crystal, case, functional, remark, activation energy from the adsorbed state [eV]
"OH/NH-terminated β-Si3N4(0001) (6.0 OH/nm², 6.0 NH/nm²)", "etch step (*N)2(*NH)SiF + HF(g) + NH3(g) → (*N)(*NH)SiF2 + *NH + NH3(g) (HF breaking the Si-N back bond (to *N), with NH3 as the proton's relay), 1.50 nm² supercell", HSE06-D3(BJ)//r2SCAN+rVV10 with a CCSD(T) cluster correction, "r2SCAN+rVV10 missed its lab check on barriers; a proton is already shared or passed in the adsorbed state; the surface is metastable, as it has a lower form", 1.16